First-principles data

cubic BaPt4Mg (F-43m) | PET-OMat-S (machine-learned potential) | bulk modulus 120 GPa
cubic Na8Se3S (Pm-3m) | PET-MAD-S 1.6+D3(BJ) (machine-learned potential) | bulk modulus 27 GPa